InCdGaF6 in P312
functional: PBE0+SOC
calculated direct gap E_g,dir: 4.693 eV

NaInGeF6 in P312
functional: DFT (LDA)
remark: doubtful: it relaxed to a cell whose proportions differ from the given one's by over 8%
harmonic average of the effective mass of holes over crystal directions: 1.161 m0

Ni-Co-Pd compound NiCo4Pd in #10
functional: DFT-HSE06
formation enthalpy: -0.20 eV atom⁻¹

rutile vanadium dioxide in #136, P = 2.5 GPa
functional: DFT-r2SCAN
unit cell dimension a: 4.524 Å
c-axis lattice parameter: 2.822 Å
density: 4.768 g/cm^3
mean NN distance: 1.906 Å
shortest center-to-vertex distance in the V coordination polyhedron: 1.906 Å
longest V bond length in the first coordination shell: 1.918 Å
experimental value: VO2 (VO2 (R), rutile, P42/mnm) at ambient pressure: a = 4.554, c = 2.85 Å; VO2 (tetragonal, P42/mnm) at ambient pressure: density 4.65 g/cm³ (theoretical density)

potassium platinum arsenide KPt2As2 in #139, in the unit cell of KCo2As2
functional: DFT-r2SCAN
c-axis resistivity–mean free path product: 18.04 10⁻¹⁶ Ω m²

indium vanadate-III, uniaxial strain ∥ [100]: +1.6%
functional: DFT-PBEsol
calculated bandgap: 3.09 eV

tantalum aluminum carbide Ta3AlC2 in #194
functional: PET-OMAD-S (machine-learned potential)
remark: without LO-TO splitting
ω_max(Γ): 653 cm-1

titanium indium nitride Ti6In2N in #164
functional: DFT-r2SCAN
formation enthalpy: -0.66 eV atom⁻¹

CaB2ZrO6 in R-3c
functional: MACE-MPA-0 (machine-learned potential)
elastic tensor component C44: 28.53 GPa
polycrystalline Poisson's ratio ν (Hill average): 0.316
longitudinal wave velocity of the polycrystalline aggregate: 6.911 km s⁻¹
v_t (polycrystal): 3.587 km s⁻¹
θ_D^el: 523.9 K

Al5As2Sb3 in R-3m, -2% biaxial strain in the (11-20) plane
functional: DFT-HSE06
electronic DOS in a window of about ±0.2 eV centered on the Fermi energy: 0.341 states/eV per atom
⟨σ_∥⟩ (tension positive): -2.342 GPa

LaIrCuZn in R3m
functional: PBEsol+SOC
electronic DOS in a window of about ±0.2 eV centered on the Fermi energy: 0.535 states/eV per atom

ordered Sn0.25Ge0.75O2 in #65
functional: DFT-r2SCAN
θ_D^el: 696.3 K